{"compound": "SiH2Cl adsorbed on Ru/Si-terminated CsCl-type RuSi(110) precovered with 14.4 Si per nm²", "system": "in-plane cell area 0.97 nm²", "method": "rev-vdW-DF2", "remark": "this method missed its lab check on clean surfaces; the surface itself rearranges", "formation energy (gas-phase references: SiH4, HCl, H2) [eV]": -1.24, "weakening of adsorption relative to the clean surface (positive if weaker) [eV]": 0.99}
{"compound": "Ir(CH2CHCHCH2)Cp adsorbed on Ir(211) precovered with 7.7 O per nm²", "system": "in-plane cell area 1.82 nm²", "method": "optB88-vdW//rev-vdW-DF2", "remark": "the same calculation in rev-vdW-DF2 missed its lab check on clean surfaces", "formation energy (against Ir(CH2CHCHCH2)Cp(g)) [eV]": -2.36, "weakening of adsorption relative to the clean surface (positive if weaker) [eV]": 1.93}
{"compound": "interstitial O in amorphous InGaZnO4", "system": "at a site where it rests at charge 0 as a peroxide ion, with O bonded to Ga at 1.87 Å, Zn at 2.24 Å, and O bonded to Zn at 2.02 Å, Zn at 2.17 Å, In at 2.31 Å, Fermi level at the conduction band minimum, against ½O2", "method": "DD-PBE0", "remark": "a learned potential made the glass; not checked against measurements, and a related check on crystals missed; one site in one model", "formation energy at charge -2 [eV]": -1.77}
{"compound": "interstitial H near the Al2SiO5/GaN(0001) interface", "system": "0.3 Å into the GaN from interface 2, the N face, (000-1), of GaN against Al2SiO5, bonded to 1 N at charge +1, bonded to 1 Si at charge -1, Fermi level at the VBM of GaN, against H2 molecules", "method": "r2SCAN", "remark": "one site in one model; not checked against measurements", "formation energy of the defect with charge q = +1 [eV]": -1.40, "formation energy of the defect with charge q = -1 [eV]": 3.53}
{"compound": "Cu(CH3C(CH2)CH3) adsorbed on Al/Cu-terminated θ-CuAl2(101)", "method": "r2SCAN+rVV10//rev-vdW-DF2", "remark": "the same calculation in rev-vdW-DF2 missed its lab check", "formation energy with Cu(s), CH4(g) and H2(g) as reference states [eV]": 2.91}
{"compound": "IrAl", "space_group": "No. 221", "system": "neutral Al-site vacancy (V_Al)", "method": "RPBE on r2SCAN geometries", "remark": "not checked against measurements", "E_form vs. elemental bulk Al [eV]": 1.24}
{"compound": "atomic N adsorbed on Al/Co-terminated CoAl(110) precovered with 14.3 Al per nm²", "system": "0.91 nm² cell", "method": "RPBE//rev-vdW-DF2", "remark": "the same calculation in rev-vdW-DF2 missed its lab check on clean surfaces; the surface itself rearranges", "formation energy ΔEf with respect to gaseous NH3 and H2 [eV]": -0.40, "weakening of adsorption relative to the clean surface (positive if weaker) [eV]": -1.02}
{"compound": "SiH3SiH2SiH2/PtSi(011) (b < a < c setting, Si-terminated) with 6.3 Cl/nm² preadsorbed", "system": "in-plane cell area 1.58 nm²", "method": "RPBE//rev-vdW-DF2", "remark": "the same calculation in rev-vdW-DF2 missed its lab check on clean surfaces", "formation energy ΔEf with respect to gaseous SiH4 and H2 [eV]": 1.46, "weakening of adsorption relative to the clean surface (positive if weaker) [eV]": 1.72}
{"compound": "SiH3SiH2SiH2 on Co/Si-terminated CoSi(100) with 3.4 preadsorbed CH2CHCH2 per nm²", "system": "in-plane cell area 1.17 nm²", "method": "RPBE//rev-vdW-DF2", "remark": "the same calculation in rev-vdW-DF2 missed its lab check on clean surfaces; the layer rearranges into a higher form than its reference, and a lower one may exist", "formation energy ΔEf with respect to gaseous SiH4 and H2 [eV]": 0.68}
{"compound": "extra O atom at an interstitial site near the amorphous HfO2/amorphous InGaZn4O7 interface", "system": "1.6 Å into the amorphous HfO2 from interface 2, bonded to 1 O at charge +2, bonded to 1 Hf + 1 In + 2 Zn at charge -2, Fermi level at the VBM of amorphous InGaZn4O7, against O2 molecules", "method": "HISS", "remark": "one site in one model; the defect moves or rebonds away from this site; its depth differs with its charge; not checked against measurements", "formation energy of the defect with charge q = -1 [eV]": 3.34, "formation energy of the defect with charge q = -2 [eV]": 5.77}
{"compound": "SiH3SiH2 adsorbed on Ni/Si-terminated NiSi(111) precovered with 1.7 CH2CHCH2 per nm²", "system": "1.16 nm² cell", "method": "RPBE//rev-vdW-DF2", "remark": "the same calculation in rev-vdW-DF2 missed its lab check on clean surfaces", "formation energy ΔEf with respect to gaseous SiH4 and H2 [eV]": -0.27, "weakening of adsorption relative to the clean surface (positive if weaker) [eV]": 0.11}
{"compound": "BH2 adsorbed on the Mo(110) surface precovered with 2.7 × 10^14 N(CH3)2/cm²", "system": "in-plane cell area 1.12 nm²", "method": "r2SCAN+rVV10//rev-vdW-DF2", "remark": "the same calculation in rev-vdW-DF2 missed its lab check on clean surfaces", "formation energy ΔEf with respect to gaseous BH3 and H2 [eV]": -2.74, "weakening of adsorption relative to the clean surface (positive if weaker) [eV]": -0.09}
{"compound": "O vacancy near the a-Al2O3/monolayer-MoS2 interface", "system": "3.8 Å inside amorphous Al2O3 from interface 2, site coordinated by 3 Al, Fermi level at the valence band maximum of single-layer MoS2, relative to O2 molecules", "method": "r2SCAN+rVV10", "remark": "one site in one model; not converged with the cell's size; not checked against measurements", "formation energy of the defect with charge q = +1 [eV]": 4.62}
{"compound": "Ga on Al's site near the interface of Al2O3 on Al0.25Ga0.75N(0001)", "system": "1.7 Å into the amorphous Al2O3 from interface 1, the Ga face, (0001), of Al0.25Ga0.75N against Al2O3, at a site bonded to 5 O, Fermi level at the VBM of Al0.25Ga0.75N, against α-Ga and fcc Al", "method": "HISS", "remark": "one site in one model; a hybrid's energy for a metal is a doubtful reference; not checked against measurements", "formation energy of the defect with charge q = 0 [eV]": 2.82, "formation energy of the defect with charge q = -1 [eV]": 8.23, "formation energy of the defect with charge q = -2 [eV]": 12.44}
{"compound": "interstitial H in amorphous Ga-Sn oxide (Ga:Sn = 1:1)", "system": "mean over sites, Fermi level at the conduction band minimum, against ½H2", "method": "HISS", "remark": "a learned potential made the glass; not checked against measurements; some of its traps are shallow in r2SCAN, and may ionise in a larger cell", "formation energy at charge -1 [eV]": -0.25}
{"compound": "Zr(CH3CH(CH2)CH3)Cl3 adsorbed on Al-terminated D023-ZrAl3(110)", "method": "rev-vdW-DF2", "remark": "this method missed its lab check", "E_f (vs. Zr(s), CH4(g), HCl(g), H2(g)) [eV]": -4.02}
{"compound": "extra H atom at an interstitial site near the amorphous La2O3/amorphous SiO2 interface", "system": "site 1.6 Å deep on the a-La2O3 side of interface 1, coordination 1 La + 1 O for q = +1, 3 La for q = -1, EF at the a-La2O3 VBM, chemical potential from molecular H2", "method": "HSE06", "remark": "one site in one model; the H stays a proton, with its electrons on the stack's own atoms; not checked against measurements", "formation energy of the defect with charge q = 0 [eV]": 1.92}
{"compound": "SiH3 adsorbed on Si-terminated NbSi2(10-12) precovered with 7.8 CH3 per nm²", "system": "1.53 nm² cell", "method": "rev-vdW-DF2", "remark": "this method missed its lab check on clean surfaces; the surface itself rearranges; the layer rearranges into a higher form than its reference, and a lower one may exist; may include a further rebuilding of the surface", "formation energy ΔEf with respect to gaseous SiH4 and H2 [eV]": -0.39, "weakening of adsorption relative to the clean surface (positive if weaker) [eV]": 0.52}
{"compound": "CCHCHCCHC adsorbed on the Al/Ru-terminated RuAl(110) surface", "method": "RPBE//rev-vdW-DF2", "remark": "the same calculation in rev-vdW-DF2 missed its lab check", "formation energy ΔEf with respect to gaseous CH4 and H2 [eV]": 8.56}
{"compound": "N dopant at the O site of amorphous Ga-Zn-O with cation ratio Ga:Zn = 5:1", "system": "O site, pre-defect bonds 1.81/1.92 Å to Ga and 2.02 Å to Zn, EF = EC, vs. ½N2 and ½O2", "method": "HSE06", "remark": "a learned potential made the glass; not checked against measurements, and a related check on crystals missed; a single hole may be bound too weakly; one site in one model", "formation energy at charge 0 [eV]": 4.48}
{"compound": "CH3O on Ru(0001) with 3.1 Me-amd nm⁻² preadsorbed", "system": "1.59 nm² cell, Me-amd: N,N'-dimethylacetamidinate", "method": "optB88-vdW//rev-vdW-DF2", "remark": "the same calculation in rev-vdW-DF2 missed its lab check on clean surfaces", "formation energy (gas-phase references: CH4, H2O, H2) [eV]": 1.01}
{"compound": "carbon vacancy near the interface of SiO2 with the two polar faces of 4H-SiC in model 3", "system": "3.2 Å into the 4H-SiC from interface 2, the C face, (000-1), of 4H-SiC against SiO2, at a site bonded to 4 Si, Fermi level at the VBM of 4H-SiC, against graphite", "method": "r2SCAN", "remark": "one site in one model; a nearby site is lower; a lower state of another sort isn't counted; not checked against measurements", "formation energy of the defect with charge q = +1 [eV]": 3.42}
{"compound": "interstitial H in amorphous In-W oxide (In:W = 14:1)", "system": "mean over sites, Fermi level at the conduction band minimum, against ½H2", "method": "HSE06", "remark": "a learned potential made the glass; not checked against measurements; single trapped electrons weren't searched, and may be lower in hybrids", "formation energy at charge +1 [eV]": -1.02, "formation energy E_form at net charge -1, using only hydride-type structures at net charge -1 [eV]": 1.32}
{"compound": "substitutional N on an O site near the amorphous Al2O3/amorphous In3GaZn2O8 interface", "system": "2.4 Å into the amorphous In3GaZn2O8 from interface 1, at a site bonded to 2 Ga + 1 Zn, Fermi level at the VBM of amorphous In3GaZn2O8, against N2 molecules and O2 molecules", "method": "HISS", "remark": "one site in one model; includes a wider rearrangement of the stack; not converged with the cell's size; not checked against measurements", "formation energy of the defect with charge q = +3 [eV]": -1.70, "formation energy of the defect with charge q = +1 [eV]": 2.91}